alpha-quartz SiO2 [P3221], B on Si's site next to a vacancy of O, charge 0, spin 1/2, about C1 symmetry / r²SCAN on HSE06 geometries / net spin on all the B atoms 0.02 electrons / net spin on all the O atoms 0.26 electrons / net spin on all the Si atoms 0.72 electrons
wurtzite GaN [P63mc], B on Ga's site next to a vacancy of Ga, charge -1, spin 1, about C1 symmetry / DFT-HSE06 / net spin on all the B atoms -0.01 electrons / net spin on all the Ga atoms -0.02 electrons / net spin on all the N atoms 2.03 electrons
4H-SiC [P63mc], O_{C}–B_{Si} pair, 4H polytype, charge 0, spin 1/2, on the hexagonal site of C and the quasi-cubic site of Si, about Cs symmetry / DFT-HSE06 / net spin on all the B atoms 0.27 electrons / net spin on all the C atoms 0.20 electrons / net spin on all the O atoms 0.03 electrons / net spin on all the Si atoms 0.50 electrons
diamond cubic Si, Fe_{i}–B_{Si} pair, charge 0, spin 3/2, about C3v symmetry / DFT-HSE06 / net spin on all the B atoms 0.01 electrons / net spin on all the Fe atoms 2.72 electrons / net spin on all the Si atoms 0.26 electrons